Calculated properties

r2SCAN gives Br6InRb2Sc (R-3, no. 148) a static dielectric constant of 12.9.

PBEsol predicts that CsSeTl (C2/m, no. 12) has a static dielectric constant of 10.5.

r2SCAN gives Li3WO3F3 (R3) a static dielectric constant of 10.0.

r²SCAN+D3(BJ)-ATM predicts that In6O12W (R-3, no. 148) has a static dielectric constant of 34.4.

r²SCAN+D4 predicts that AsCsK2O4 (I-42m, no. 121) (at 10 GPa) has a static dielectric constant of 7.9.

PBEsol gives AlGa3In2N6 (P3m1, no. 156) (remark: doubtful) a static dielectric constant of 11.5.

PBEsol predicts that ordered TiRhSb0.5As0.5 (P-4m2, no. 115) (remark: doubtful) has a static dielectric constant of 27.1.

PBEsol gives ordered K0.5Na0.5MgAs (P4mm, no. 99) (remark: doubtful) a static dielectric constant of 15.7.

PBEsol gives ordered Mg0.4Cd0.4Zn0.2S (Imm2, no. 44) a static dielectric constant of 8.3.

PBEsol predicts that K2MgS4Sn (I-42m, no. 121) (on the lattice of K2MgGeS4) has a static dielectric constant of 8.2.

PBEsol gives Ca4PbTe5 (I4/mmm) (remark: doubtful) a static dielectric constant of 23.7.

r2SCAN gives Mg3PI3 (Pm) a static dielectric constant of 6.5.

r2SCAN predicts that BaLa2S4 (Fd-3m, no. 227) has a static dielectric constant of 12.7.

PBEsol predicts that BeFH (I212121, no. 24) (-2% biaxial strain in the (100) plane) has a static dielectric constant of 3.7.

r²SCAN+D3(BJ) gives ordered Ba0.5Sr0.5CdOS (P3m1, no. 156) a static dielectric constant of 10.3.

PBEsol predicts that ordered Sr0.8Ba0.2S (I4/mmm, no. 139) has a static dielectric constant of 12.6.

r2SCAN gives Ga2MgSeTe3 (P1, no. 1) a static dielectric constant of 9.9.

r2SCAN predicts that Cu2O4ScY (P-3m1, no. 164) has a static dielectric constant of 12.8.

PBEsol gives Cu2InBSe4 (I-4) (remark: doubtful) a static dielectric constant of 14.0.

r2SCAN gives KTl2TaO4 (Cm) (-1.5% biaxial strain in the (001) plane, other dimensions held) a static dielectric constant of 12.1.

r2SCAN gives BaRaSe2 (R-3m, no. 166) a static dielectric constant of 12.3.

r2SCAN predicts that B2O4Sr (Cccm, no. 66) has a static dielectric constant of 7.7.

PBEsol predicts that ordered ZrSi0.5Ge0.5O4 (I-4m2, no. 119) (+1% biaxial strain in the (110) plane) has a static dielectric constant of 14.8.

PBEsol gives Br3ClF4Rb2Sc2 (I4mm, no. 107) (-4.5% biaxial strain in the (001) plane, other dimensions held) a static dielectric constant of 8.4.

r2SCAN predicts that chalcopyrite BCuSe2 (+0.5% biaxial strain in the (001) plane) has a static dielectric constant of 9.9.

PBEsol gives ordered Hf0.5Ti0.5GeO4 (I-4, no. 82) a static dielectric constant of 25.0.

r2SCAN gives Cl4Li2Mg (Cmmm, no. 65) a static dielectric constant of 8.8.

r²SCAN+D3(BJ) gives AgF2Na (P21/m, no. 11) (+2% uniaxial strain along [100], other dimensions held) a static dielectric constant of 8.8.

PBEsol gives CaNa2SSiTe3 (Cm, no. 8) (remark: doubtful) a static dielectric constant of 14.6.

PBEsol predicts that scheelite-type F4SrZn has a static dielectric constant of 10.6.

r2SCAN gives ordered Ca2SiSe3.5S0.5 (Pm, no. 6) a static dielectric constant of 12.7.

PBEsol gives tetragonal FLaO (P4/nmm, no. 129) a static dielectric constant of 14.7.